DFT results

α-cristobalite SiO$_{2}$(101) surface with 4.9 single silanol groups per nm², band of the Si-O stretch of OH bonded to Si (mixed with the bend of OH bonded to Si; motion of the slab's own bonds; 5 modes per cell) at the reacting site before the step O-H* + HfCl4 → O-HfCl3* + HCl, 1.6 nm² per periodic cell | PBEsol (remark: not checked against measurements; rough, from few k-points) | IR intensity per cell summed over both in-plane directions: 720 km/mol